Simulation summary

BaBrHO (space group P63mc) was studied in SevenNet-l3i5 (machine-learned potential), where its lowest zone-center optical phonon frequency (negative if imaginary) equals 25.68 1/cm.
Within HSE, GaSc2BP4 (space group Pm) is found to have a volume of 17.3 Å3/atom.
ClLi2ORb (space group P4/mmm) was studied in HSE, where its formation energy equals -1.53 eV per atom.
PdSb3Zr2 (space group P-4m2) was studied in PET-OMat-S (machine-learned potential), where its volume equals 22.7 Å3/atom.